1. amorphous SiO2 film surface with an areal OH density of 4.1/nm², reaction Ru(acac)2(CO)2 → Ru(acac)2(CO)* + CO (Ru(acac)2(CO)2 = bis(acetylacetonato)dicarbonylruthenium) at a full inhibitor layer of acetic acid (bound by AcOH + OH* → C2H3O2* + H2O; 3.4 per nm²), 1.45 nm² slab cell, gas phase at 10 Pa: transition-state theory on ωB97M-V//r²SCAN+rVV10 (remark: not checked against measurements; one patch of a glass that a learned potential made; the separated products may be too high; the slab has a lower form; with estimated vibrations) Arrhenius activation energy of desorption of the gaseous product (250 °C) 0.42 eV, log10 of the rate constant of desorption of the gaseous product in s⁻¹ (250 °C) 11.8